Crystal; Case; Theory; Remark; Transition-state energy (relative to the separated reactants) [eV]; Shift of the transition-state energy by the inhibitor (inhibited less uninhibited surface, each at its best site) [eV]
amorphous HfO2 with 6.7 OH per nm²; "reaction O-H* + HfCl4 → O-HfCl3* + HCl at a full inhibitor layer of FC6H4NH2 (bound by FC6H4NH2 + OH* → C6H5NF* + H2O; 3.3 per nm²), 1.19 nm² cell"; optB88-vdW//r2SCAN+rVV10; "not checked against measurements; from a constrained structure, not a true saddle; one patch of a glass that a learned potential made; the top may be a constrained point on the way into the layer"; -0.53; 0.96